Task: estimate the r2SCAN meta-GGA result for Sc₂Ag (#12).
Answer: density ρ 4.977 g cm⁻³, mean nearest-neighbour distance 2.953 Å and avg. distance from Ag to its 12 NNs 3.078 Å

Q: What does GGA-PBEsol give for Sr₂Mg₂Ag₃AuZn₂ (#5)?
A: The density ρ is 6.577 g cm⁻³, the mean nearest-neighbour distance is 2.760 Å, the a is 5.997 Å, the cell length b is 12.29 Å, the unit-cell edge length c is 6.011 Å and the angle β between the conventional lattice vectors a and c is 93.71 degrees.

Task: estimate the r2SCAN meta-GGA result for Ba₄Ti₃SnS₁₂ (#107).
Answer: density ρ 4.232 g cm⁻³, mean nearest-neighbour distance 2.538 Å, a 9.661 Å, unit-cell edge length c 10.06 Å, avg. distance from Ti to its 6 NNs 2.449 Å and avg. distance from Sn to its 6 NNs 2.520 Å

Task: estimate the r2SCAN meta-GGA result for La3InGe (Fmmm).
Answer: density ρ 6.693 g cm⁻³, mean nearest-neighbour distance 3.118 Å, a 7.439 Å, cell length b 9.666 Å, unit-cell edge length c 16.68 Å and avg. distance from Ge to its 8 NNs 3.180 Å

Q: What does r2SCAN meta-GGA give for W2CoRh (P1)?
A: The density ρ is 15.95 g cm⁻³, the mean nearest-neighbour distance is 2.604 Å, the a is 5.128 Å, the cell length b is 5.431 Å, the unit-cell edge length c is 6.909 Å and the avg. distance from Co to its 12 NNs is 2.678 Å.

Task: estimate the r2SCAN meta-GGA result for Fe₆GaGe (#225).
Answer: density ρ 8.168 g cm⁻³, mean nearest-neighbour distance 2.579 Å, a 7.295 Å, avg. distance from Ge to its 12 NNs 2.579 Å and avg. distance from Ga to its 12 NNs 2.579 Å

Q: What does r2SCAN meta-GGA give for CuPt₃Co₄O₈ (#166)?
A: The density ρ is 10.36 g cm⁻³, the mean nearest-neighbour distance is 1.916 Å, the a is 5.624 Å, the unit-cell edge length c is 17.78 Å, the avg. distance from Pt to its 2 NNs is 1.995 Å and the avg. distance from Cu to its 2 NNs is 1.959 Å.

Task: estimate the r2SCAN meta-GGA result for HfC₂ (#65).
Answer: density ρ 10.87 g cm⁻³, mean nearest-neighbour distance 1.684 Å and avg. distance from C to its 3 NNs 2.022 Å

Q: What does HSE06+D3 give for In₈Se₅S₃ (#8)?
A: The density ρ is 5.029 g cm⁻³, the mean nearest-neighbour distance is 2.566 Å, the a is 13.77 Å, the cell length b is 7.951 Å, the unit-cell edge length c is 9.687 Å and the angle β between the conventional lattice vectors a and c is 118.6 degrees.

Task: estimate the r2SCAN meta-GGA result for Cu₄AlGa₃O₈ (#12).
Answer: density ρ 5.994 g cm⁻³, mean nearest-neighbour distance 1.885 Å, a 23.42 Å, cell length b 2.939 Å, unit-cell edge length c 5.099 Å and angle β between the conventional lattice vectors a and c 102.5 degrees

Task: estimate the HSE06 hybrid DFT result for ScNaNb₂O₇ (#5).
Answer: density ρ 3.796 g cm⁻³, mean nearest-neighbour distance 1.903 Å, a 6.628 Å, cell length b 9.208 Å, unit-cell edge length c 5.348 Å and angle β between the conventional lattice vectors a and c 101.4 degrees

Task: estimate the r2SCAN meta-GGA result for Ag₂TeSeS (#8).
Answer: density ρ 5.941 g cm⁻³, mean nearest-neighbour distance 2.484 Å, a 16.77 Å, cell length b 4.229 Å, unit-cell edge length c 7.165 Å and angle β between the conventional lattice vectors a and c 92.10 degrees